amorphous phase of In-Ga-Zn-O with 4:1:1 cation stoichiometry, In atom (bonded to 5 O; to 4 O without the defect; 3.97 Å from the defect) at an O vacancy (charge +2; the missing O was bonded to 2 In and 2 Ga; nearest metals Ga at 2.2 Å, In at 2.3 Å, In at 2.5 Å, Ga at 2.8 Å and Zn at 3.3 Å) by HSE06 on r2SCAN geometries (remark: such values missed their lab check, which had only other elements; a learned potential made the glass; includes a lasting rearrangement of the glass) => C_Q(¹¹⁵In) -394 MHz
AlN (aluminum nitride) in P63mc, hexagonal, hexagonal wurtzite, one-dimensional strain perpendicular to (10-10), lateral cell dimensions kept constant by RPBE => tensile Cauchy stress σ at a strain of 1.2% 4.29 GPa, tensile Cauchy stress σ at a strain of 3% 10.4 GPa, tensile Cauchy stress σ at a strain of 6% 19.7 GPa, tensile Cauchy stress σ at a strain of 9% 27.7 GPa, tensile Cauchy stress σ at a strain of 12% 34.2 GPa, tensile Cauchy stress σ at a strain of 15% 38.6 GPa
HfO2(-111) (monoclinic, hydroxylated, 2.3 terminal OH nm⁻² + 2.3 bridging OH nm⁻²), surface O atom (bonded to 3 Hf, and to Hf of the adsorbate; 1.3 Å below the adsorbate-free surface's top heavy atom) beside the adsorbed product of the step O-Hf(NEtMe)3* → O-HfH(NEtMe)2* + MeN=CHMe (earlier: Hf(NEtMe)4 binds at O-H and loses NEtMe as HNEtMe), at a coverage of 0.76/nm² by PBEsol ΔSCF on r2SCAN+rVV10 geometries (remark: its lab check passed, but had no case like this; the product may have lower forms) => E_B(O 1s) (adsorbate-free surface E_vac = 0, calibrated to one experimental line) 535.32 eV, O 1s binding energy shift relative to the substrate peak -0.03 eV
a-InZnO (In:Zn = 1:1), O atom (bonded to 2 In and 2 Zn; 2.64 Å from the defect) at an O vacancy holding two H (charge 0; as two H on metals; the missing O was bonded to 3 In and 1 Zn; nearest metals Zn at 1.9 Å, In at 2.1 Å, In at 2.2 Å, In at 2.7 Å and Zn at 3.2 Å) by LAK on r2SCAN geometries (remark: such values missed their lab check; a learned potential made the glass) => oxygen-17 quadrupolar coupling C_Q 1.99 MHz
interstitial Pb atom in porous organosilicate glass (SiCOH) with two methyls per three Si atoms, defect charge +1, ensemble average over cells by PBEsol on r2SCAN geometries (remark: not checked against measurements; the glass is a bond-switching model; a saddle is unconfirmed) => effective migration barrier over 10 Å, measured from the lowest site 0.70 eV
amorphous SiO2 with 4.1 Si-CH3 per nm², Mo(CO)6 adsorbed, 1.45 nm² cell by rev-vdW-DF2//r2SCAN+rVV10 (remark: not checked against measurements; one patch of a glass that a learned potential made; the slab may have a lower form) => energy of molecular adsorption, with negative values meaning bound -0.46 eV
molybdenite (molybdenum disulphide) in P63/mmc, hexagonal, point defect B_Mo by r2SCAN+rVV10 => Bader charge on B for defect charge state q = 0 1.59 e, Bader charge on B for defect charge state q = -2 1.59 e
amorphous phase of In-Ga-Zn-O with 2:1:3 cation stoichiometry, O atom (bonded to 1 In and 3 Zn at 1.90 to 2.50 Å), defect-free, melt-quenched sample 1 by r2SCAN with semicore states (remark: such values missed their lab check; a learned potential made the glass) => oxygen-17 quadrupolar coupling C_Q 2.99 MHz
pristine Mo(110), inhibitor layer of diethyl sulfide (bound by Et2S → C2H5S* + C2H5*), 1.54 nm² supercell by RPBE//r2SCAN+rVV10 (remark: r2SCAN+rVV10 missed its lab check on layers' densities and losses) => saturated surface coverage, with filling stopped when sites run out or the energy gain per further molecule is more than 2.1 eV below that of the first 2.6 molecules per nm²
clean c-TaN(100) with a distorted structure, surface Ta atom (bonded to 5 N, and to F of the adsorbate; 0.5 Å below the adsorbate-free surface's top heavy atom; one of 2 alike) beside reacted XeF2 (split into Xe (on Ta) and 2 × F (on Ta)), at a coverage of 0.65/nm² by r2SCAN+rVV10 (remark: the thin slab distorts; the surface is metastable, as it has a lower form; other products may be lower) => min. Ta-N bond distance 2.19 Å, largest bond length d(Ta–N) 2.33 Å, bond length between surface Ta and adsorbate F 1.92 Å
gaseous MoCl5, name: molybdenum pentachloride by r2SCAN-D4//ωB97X-D3(BJ) (remark: not checked against measurements) => vertical IE 8.87 eV, IP_ad 8.88 eV, vertical electron affinity (VEA) 3.47 eV, AEA 3.89 eV, VDE (anion) 3.92 eV
InGaZnO4 (amorphous, 6.9 surface OH per nm²), C atom (in C5HF6O2; bonded to O and 2 C; one of 2 alike) of reacted hexafluoroacetylacetone (enol) (split into C5HF6O2 (on Ga) and H (on O)), at a coverage of 0.86/nm² by r2SCAN ΔSCF on r2SCAN+rVV10 geometries (remark: not checked against measurements; one small patch, and a learned potential made the glass; the surface is metastable, as it has a lower form; other products may be lower; less sure, as electrons probably drifted into a level that the hole pulls down) => C 1s ΔBE (ref. C in gas-phase hfacH, bonded to O and 2 C, bonds to non-H atoms 1.23, 1.43 and 1.54 Å) -1.87 eV, final-state (screening) part of the C 1s shift (relative to C bonded to O and 2 C in gaseous Hhfac, 1.23, 1.43 and 1.54 Å from its heavy neighbours) -1.53 eV
the gas-phase dissociation Ta(NtBu)F2⁻ → TaF2⁻ + NtBu by ωB97M-V//ωB97X-D3(BJ) (remark: not checked against measurements; a ground state's spin is unsure) => dissociation energy at 0 K 5.88 eV
gaseous SnF4(NHMe2), name: (dimethylamine)tetrafluorotin by ωB97M-V//ωB97X-D3(BJ) (remark: not checked against measurements) => vertical IE 11.88 eV, AIE (cation is a loosely bound fragment complex) 9.27 eV, vertical electron affinity (VEA) 0.09 eV, AEA 1.47 eV, VDE (anion) 3.27 eV
Ni2Al3 in P-3m1, Ru on Ni's site by DFT (PBEsol) (remark: not checked against measurements) => formation energy relative to the most stable Ru site in the extreme Ni-rich limit, where a native defect has zero formation energy 0.77 eV, formation energy relative to the most stable Ru site in the extreme Al-rich limit, where a native defect has zero formation energy 0.00 eV, relative formation energy of Ru (most stable site = 0) at chemical potentials midway between the two limits 0.31 eV
Al2O3 (amorphous) on WSe2 (monolayer), Al atom (bonded to 5 O at 1.72 to 2.12 Å; 5.0 Å into the amorphous Al2O3 from the interface) in a stack by PBEsol ΔSCF on HSE06+D3(BJ) geometries (remark: atoms' shifts narrowly missed their lab check; one small model of the interface; the frozen core made Al's shifts 12% off in test molecules) => Al 2p core-level shift with respect to the mean binding energy in the a-Al2O3 interior 0.00 eV, Al 2p binding energy shift without final-state screening, measured from the average line inside the amorphous Al2O3 -0.05 eV, screening contribution to the Al 2p binding energy shift relative to the average in the amorphous Al2O3 interior 0.05 eV
gas-phase dissociative electron attachment e⁻ + NiCl2(NHMe2) → NiCl(NHMe2) + Cl⁻ by B2GP-PLYP-D3(BJ)//ωB97X-D3(BJ) (remark: not checked against measurements) => thermochemical threshold E_th(0 K) -0.62 eV
solid Ta(dmamp)2(NtBu)Cl, molecular crystal, space group P21/c, Z = 4 in the primitive cell by rev-vdW-DF2 => shortest Ta···C contact between neighbouring molecules 4.14 Å
Co (cobalt) in Fm-3m, cubic, B bound to a monovacancy, ferromagnetic, B coordinated by 12 Co, including the vacancy formation energy, referenced to B2H6 with H2 released by PBEsol on rescaled RPBE geometries (remark: not checked against measurements) => solution energy E_sol excluding zero-point energy 0.72 eV, dissolution energy with RPBE zero-point correction 0.30 eV
Si2N2O in Cmc21, Fe on Si's site, in its lowest form at each charge by HSE06 hybrid DFT (remark: the supercell may bias an open shell's anisotropy; not checked against measurements) => rate of change of the formation energy with equibiaxial tensile strain in (001), charge -2, Fermi level at the top of the valence band -248 meV/%, formation energy change per unit tensile strain under [100] uniaxial stress, q = -2, E_F at the valence band maximum -142 meV/%
hydroxylated m-ZrO2(-111) with 4.5 bridging OH/nm², reaction O-H* + Hf(NMe2)4 → O-Hf(NMe2)3* + HNMe2 (Hf(NMe2)4 = tetrakis(dimethylamido)hafnium) at a full inhibitor layer of trimethoxy(propyl)silane (bound by Si(nPr)(OMe)3 + H* → SiC5H13O2* + CH4O; 2.3 per nm²), 1.33 nm² supercell by rev-vdW-DF2//r2SCAN+rVV10 (remark: not checked against measurements; from a constrained structure, not a true saddle) => TS energy relative to separated reactants 3.45 eV, reaction barrier from the adsorbed state 3.98 eV, TS energy on the inhibited surface relative to that on the uninhibited surface, each at its best site 5.34 eV
F_O in amorphous Ga-Zn oxide (Ga:Zn = 2:1), at an O site with original bond lengths of 1.83 and 1.94 Å (Ga–O) and 2.09 Å (Zn–O) by HSE06 hybrid DFT (remark: a learned potential made the glass; not checked against measurements; one site in one model) => trap depth E_c − E_t (1+/1−) -0.52 eV
Σ99 (557)[1-10] symmetric tilt grain boundary in fcc Ir by r2SCAN meta-GGA (remark: this method missed its lab check; a lower structure may exist) => GBE 1.514 J/m2, areal excess volume 0.25 Å
(010) surface of fluorinated β-Ga2O3, 11.6 F atoms/nm², reaction Ga(OCH3)2* + F* → Ga vacancy + GaF(OCH3)2(g) at a top Ga atom (originally bonded to 3 F and 2 O), 1.37 nm² surface cell by RPBE//r2SCAN+rVV10 (remark: not checked against measurements; the surface is metastable, as it has a lower form) => energy required for desorption of the etch product 2.49 eV